Calculated properties

Q: What does rev-vdW-DF2//r²SCAN+rVV10 give for the reaction N(g) → N(surface) on initially bare Ir(100), after adsorbing 6.8 N per nm² (1.18 nm² cell) (remark: r2SCAN+rVV10 missed its lab check)?
A: The ΔEr averaged over coverage from 0 to this value is -5.35 eV.

Task: estimate the DLPNO-CCSD(T)/CBS//B3LYP-D4 plus ωB97M-V/SMD solvation result for the aqueous cleavage of the Si-H bond of SiH(SiH3)(OH)-H (a cluster model of silicon) by HF2⁻ (3 further explicit waters, etchant at 1 mol/L, associative path) (remark: this method missed its lab check; the change with temperature is unreliable).
Answer: log10(k_Eyring/s⁻¹) per bond at 80 °C with 1 mol/L etchant 2.3

Task: estimate the r²SCAN+rVV10 on rev-vdW-DF2 geometries result for an ordered monolayer of the alcohol C4H10O (R-OH → RO* + H*, R = butyl, H* on a surface anion) on clean GaN(101̄0) surface (grafting density 3.04 molecules/nm², 1 per simulation cell) (remark: not checked against measurements).
Answer: energy of reaction per attached molecule starting from the unfunctionalised substrate and the gas (negative if downhill) -3.04 eV

Q: What does binary-encounter-Bethe (BEB) theory on G0W0 levels//ωB97X-D3(BJ) give for gaseous AuCl(C2H4) (name: chloro(ethylene)gold) (remark: not checked against measurements)?
A: The maximum total electron ionization cross section σ_max is 15.6 Å² and the electron energy E_max at peak ionization cross section is 73 eV.